Calculated properties

crystal	system	method	remark	shortest bond length Co-Co [Å]	longest bond length Co-Co [Å]	bond length Co-C (to the adsorbate) [Å]
clean Co(0001) surface	surface Co atom (bonded to 9 Co, and to C of the adsorbate; level with the adsorbate-free surface's top heavy atom; one of 8 alike) beside the adsorbed product of the step AlMe* → Al* + Me* (earlier: AlMe3 monomer dissociates at its bond to Me, then the fragment gives Me to the face), surface coverage 1.19 nm⁻²	r2SCAN+rVV10	the product may have lower forms	2.42	2.51	2.18